Computed values

carbon-bridged OSG (SiCOH) with bridging CH2:O = 1:3 (model Si32C16O48H32), one H2 molecule, saddle point at a single cell's diffusion bottleneck, in an Si7O7 ring, centered 2.48 Å from the closest atom of the guest-free glass, closest contact d(H–O) = 2.25 Å by r2SCAN+rVV10 (remark: the glass is a bond-switching model) -> Bader charge of the molecule -0.01 e, bond length in the molecule 0.741 Å, largest displacement of an atom of the glass 0.14 Å, strain energy of the glass 0.04 eV
glassy SiO2, one NH3 molecule, saddle point at a single cell's diffusion bottleneck, in an Si9O9 ring, centered 2.48 Å from the closest atom of the guest-free glass, closest contact d(H–O) = 2.27 Å by r2SCAN+rVV10 (remark: a learned potential made the glass) -> Bader charge of the molecule 0.02 e, longest bond length in the molecule 1.019 Å, largest displacement of an atom of the glass 0.36 Å, strain energy of the glass 0.14 eV